Simulation summary

crystal  space group  system  functional  result  observed
LaMoO4  C2/c, no. 15  compare: mixture  DFT (LDA)  DFT-LDA atomic volume 12.96 A^3/atom; E_f (LDA) -2.945 eV per atom; highest LDA on-site magnetic moment 0.26 μB  -
W2C  Pbcn, no. 60  compare: mixture  DFT (LDA)  DFT-LDA atomic volume 12.10 A^3/atom; E_f (LDA) -0.105 eV per atom  W2C (phase not stated): formation enthalpy = -6.3 kcal/mol (298 K, combustion calorimetry)
Zr2Ta3Ge4  P21/c  compare: elements  DFT (LDA)  DFT-LDA atomic volume 16.70 A^3/atom; E_f (LDA) -0.708 eV per atom  -